First-principles data

Calculations on bond breaking in a free CdBr molecule to give neutral Cd and Br atoms with PBE0-D3(BJ)//ωB97X-D3(BJ) (remark: not checked against measurements) yield a bond dissociation energy (BDE) at 0 K of 1.60 eV.

Calculations on WOF4(AsH3)(g) dissociating to WOF4(g) and AsH3(g) with B2GP-PLYP-D3(BJ)//ωB97X-D3(BJ) (remark: not checked against measurements) yield a bond dissociation energy (BDE) at 0 K of 0.49 eV.

Calculations on the gas-phase dissociation SnCl3(StBu) → SnCl3 + StBu with B2GP-PLYP-D3(BJ)//ωB97X-D3(BJ) (remark: not checked against measurements) yield a bond dissociation energy (BDE) at 0 K of 2.88 eV.

With PBE0-D3(BJ)//ωB97X-D3(BJ), we obtain for the gas-phase dissociation NHEt → CH2=NH + CH3 (parent molecule: ethylaminyl radical) (remark: not checked against measurements) a bond dissociation energy (BDE) at 0 K of 1.06 eV.

With CCSD(T)//ωB97X-D3(BJ), we obtain for the gas-phase dissociation Al(OEt)2 → Al(OEt) + OEt (remark: not checked against measurements; a structure keeps a stray imaginary mode) a bond dissociation energy (BDE) at 0 K of 2.73 eV.

Calculations on the gas-phase bond fission of CF3OCHF2 yielding CHF2OCF2 + F (parent molecule: difluoromethyl trifluoromethyl ether) with B2GP-PLYP-D3(BJ)//ωB97X-D3(BJ) (remark: not checked against measurements) yield a bond dissociation energy (BDE) at 0 K of 5.31 eV.

Calculations on the gas-phase dissociation GeMe2F2 → GeMeF2 + CH3 with B2GP-PLYP-D3(BJ)//ωB97X-D3(BJ) (remark: not checked against measurements) yield a bond dissociation energy (BDE) at 0 K of 3.48 eV.

Calculations on the separation of gas-phase Au(PH3) into neutral Au and PH3 fragments with PBE0-D3(BJ)//ωB97X-D3(BJ) (remark: not checked against measurements) yield a bond dissociation energy (BDE) at 0 K of 0.92 eV.

Calculations on the gas-phase bond fission of OsOCl3 yielding OsCl3 + O with CCSD(T)//ωB97X-D3(BJ) (remark: not checked against measurements; some of this molecule's thresholds have a large triples correction) yield a bond dissociation energy (BDE) at 0 K of 5.15 eV.

Calculations on the gas-phase bond fission of CClI2 yielding CI2 + Cl with CCSD(T)//ωB97X-D3(BJ) (remark: not checked against measurements) yield a bond dissociation energy (BDE) at 0 K of 2.98 eV.

With r2SCAN-D4//ωB97X-D3(BJ), we obtain for the gas-phase bond fission of AlCl2(OCH2CF3) yielding AlCl(OCH2CF3) + Cl (remark: not checked against measurements) a bond dissociation energy (BDE) at 0 K of 5.05 eV.

Calculations on the gas-phase dissociation ZrCl4(AsH3) → ZrCl3(AsH3) + Cl with B2GP-PLYP-D3(BJ)//ωB97X-D3(BJ) (remark: not checked against measurements) yield a bond dissociation energy (BDE) at 0 K of 4.81 eV.

Calculations on the gas-phase dissociation RhMe(CO)3 → Rh(CO)3 + CH3 with B2GP-PLYP-D3(BJ)//ωB97X-D3(BJ) (remark: not checked against measurements) yield a bond dissociation energy (BDE) at 0 K of 2.40 eV.

Calculations on the gas-phase dissociation Al(vinyl)Cl2 → Al(vinyl)Cl + Cl with ωB97M-V//ωB97X-D3(BJ) (remark: not checked against measurements) yield a bond dissociation energy (BDE) at 0 K of 5.20 eV.

With B2GP-PLYP-D3(BJ)//ωB97X-D3(BJ), we obtain for the gas-phase dissociation Te(iPr)2 → Te(iPr) + iPr (remark: not checked against measurements; a structure keeps a stray imaginary mode) a bond dissociation energy (BDE) at 0 K of 2.03 eV.

Calculations on the gas-phase dissociation ZrCl4(NCMe) → ZrCl4 + MeCN (NCMe: acetonitrile) with ωB97M-V//ωB97X-D3(BJ) (remark: not checked against measurements) yield a bond dissociation energy (BDE) at 0 K of 0.72 eV.

With ωB97M-V//ωB97X-D3(BJ), we obtain for the gas-phase dissociation ZnMe(OtBu) → Zn(OtBu) + CH3 (remark: not checked against measurements) a bond dissociation energy (BDE) at 0 K of 3.26 eV.

Calculations on the gas-phase bond fission of GeHFCl yielding GeHCl + F with B2GP-PLYP-D3(BJ)//ωB97X-D3(BJ) (remark: not checked against measurements) yield a bond dissociation energy (BDE) at 0 K of 3.83 eV.

With r2SCAN-D4//ωB97X-D3(BJ), we obtain for the gas-phase bond fission of C2F5I yielding C2F5 + I (parent molecule: pentafluoroiodoethane) (remark: not checked against measurements) a bond dissociation energy (BDE) at 0 K of 2.11 eV.

Calculations on Te(CF3)Cl(g) dissociating to TeCl(g) and CF3(g) with PBE0-D3(BJ)//ωB97X-D3(BJ) (remark: not checked against measurements) yield a bond dissociation energy (BDE) at 0 K of 1.98 eV.

Calculations on the gas-phase dissociation Co(SiCl3) → Co + SiCl3 with B2GP-PLYP-D3(BJ)//ωB97X-D3(BJ) (remark: not checked against measurements) yield a bond dissociation energy (BDE) at 0 K of 2.69 eV.

With B2GP-PLYP-D3(BJ)//ωB97X-D3(BJ), we obtain for the gas-phase dissociation ZnCpCl → ZnCp + Cl (remark: not checked against measurements) a bond dissociation energy (BDE) at 0 K of 4.29 eV.

With B2GP-PLYP-D3(BJ)//ωB97X-D3(BJ), we obtain for CO(OH)2(g) dissociating to HOCO(g) and OH(g) (parent molecule: carbonic acid) (remark: not checked against measurements) a bond dissociation energy (BDE) at 0 K of 4.70 eV.

Calculations on the gas-phase bond fission of LaCl3(PH3) yielding LaCl2(PH3) + Cl with B2GP-PLYP-D3(BJ)//ωB97X-D3(BJ) (remark: not checked against measurements) yield a bond dissociation energy (BDE) at 0 K of 5.54 eV.